With r2SCAN on r2SCAN+rVV10 geometries, we obtain for a surface Ru atom (bonded to 9 Ru, and to I of the adsorbate; 1.2 Å below the adsorbate-free surface's top heavy atom; one of 3 alike) beside intact adsorbed SiI4 on Ru(0001)-(2×2) with 0.25 ML of O in hcp sites (at a coverage of 0.99/nm²) (remark: at best metastable, as a reacted form is lower) a Bader effective charge of ruthenium in the ground state of 0.00 e and a Bader charge on core-ionised Ru, counting the hole's positive charge of -0.28 e.